Computed values

| compound | functional | remark | result |
|---|---|---|---|
| cubic Hg3S2Cl2(100)/tetragonal Ca4P2O(001) junction | r2SCAN+rVV10 | - | work per unit area to separate the interface into two free surfaces 1.48 J/m²; closest atomic contact across the interface 2.43 angstrom; interface dipole (ID) 2.20 eV |
| P-6m2 NbN(10-12) on Fm-3m TiC(100), fit 2 | r2SCAN+rVV10 | - | work per unit area to separate the interface into two free surfaces 4.08 J/m²; closest atomic contact across the interface 2.07 angstrom; work function of the film minus that of the substrate -0.532 eV |
| monoclinic SrSiO3(10-1)/monoclinic TaON(111) junction | r2SCAN+rVV10 | - | work per unit area to separate the interface into two free surfaces 1.12 J/m²; closest atomic contact across the interface 2.00 angstrom; interface dipole (ID) -1.06 eV |
| cubic CuAu3(110)/orthorhombic Ba3P4(010) junction, lattice match 3 | r2SCAN+rVV10 | this method failed a lab check: work of separation | work per unit area to separate the interface into two free surfaces 1.49 J/m² |
| hexagonal Mg(10-11)/orthorhombic ZrO2(110) junction, lattice match 3 | r2SCAN+rVV10 | this method failed a lab check: work of separation | work per unit area to separate the interface into two free surfaces 1.31 J/m² |
| hexagonal GaN(10-10)/monoclinic BiVO4(11-1) junction | r2SCAN+rVV10 | - | work per unit area to separate the interface into two free surfaces 1.10 J/m²; closest atomic contact across the interface 1.89 angstrom; interface dipole (ID) 0.489 eV |
| cubic Pt(100)/cubic Ca4Al6O13(100) junction | r2SCAN+rVV10 | this method failed a lab check: work of separation | work per unit area to separate the interface into two free surfaces 0.896 J/m² |
| R3m MoS2(0001) on P63/mmc BN(0001) | r2SCAN+rVV10 | - | work per unit area to separate the interface into two free surfaces 0.341 J/m²; closest atomic contact across the interface 3.37 angstrom; interface dipole (ID) 0.238 eV |
| rhombohedral Sb2Te3(0001)/trigonal SrZn2P2(0001) junction, lattice match 2 | r2SCAN+rVV10 | - | work per unit area to separate the interface into two free surfaces 0.396 J/m²; closest atomic contact across the interface 2.96 angstrom; interface dipole (ID) -0.440 eV |
| orthorhombic KAs(001)/tetragonal CuGaSe2(110) junction | r2SCAN+rVV10 | - | work per unit area to separate the interface into two free surfaces 0.459 J/m²; closest atomic contact across the interface 2.55 angstrom; interface dipole (ID) -2.31 eV |
| hexagonal Dy(0001)/cubic GaAs(110) junction, lattice match 2 | r2SCAN+rVV10 | this method failed a lab check: work of separation | work per unit area to separate the interface into two free surfaces 2.48 J/m² |
| hexagonal CoSn(10-10)/hexagonal Mg(10-10) junction | r2SCAN+rVV10 | - | work per unit area to separate the interface into two free surfaces 2.22 J/m²; closest atomic contact across the interface 2.56 angstrom; work function of the film minus that of the substrate 0.733 eV |
| orthorhombic LaAsTe(001)/trigonal Ag2BaS2(0001) junction | r2SCAN+rVV10 | - | work per unit area to separate the interface into two free surfaces 1.17 J/m²; closest atomic contact across the interface 2.50 angstrom; interface dipole (ID) -0.292 eV |
| rhombohedral AlF3(11-20)/cubic CaO(100) junction, lattice match 2 | r2SCAN+rVV10 | - | work per unit area to separate the interface into two free surfaces 0.270 J/m²; closest atomic contact across the interface 2.50 angstrom; interface dipole (ID) 0.0474 eV |
| Ta(110) on a BaO(001) substrate | r2SCAN+rVV10 | this method failed a lab check: a work of adhesion's change between two substrates | reversible work per unit area to separate the interface into two free surfaces 1.52 J/m²; work of adhesion (capped at twice the metal surface energy) 1.52 J/m²; wetting angle 118 deg |
| tetragonal Cu2ZnSiTe4(001)/monoclinic Ga2O3(100) junction | r2SCAN+rVV10 | - | work per unit area to separate the interface into two free surfaces 0.476 J/m²; closest atomic contact across the interface 2.13 angstrom; interface dipole (ID) 0.260 eV |